* CaSiO2 in P-1: r2SCAN average volume per atom 14 A^3/atom
* Ga2TeF4 in P21/c: r2SCAN+rVV10 average volume per atom 16 A^3/atom
* NbTi2C2 in R-3m: r2SCAN average volume per atom 12 A^3/atom
* Rh7Mo in P-6m2: r2SCAN average volume per atom 14 A^3/atom
* MnSbO4B in Pnma: r2SCAN+U average volume per atom 13 A^3/atom
* Sc2Se3 in P-31m: r2SCAN+rVV10 average volume per atom 24 A^3/atom
* MoBa3S6 in P63/mmc: r2SCAN average volume per atom 31 A^3/atom
* CrGe3 in P6/mmm, no spin: r2SCAN average volume per atom 18 A^3/atom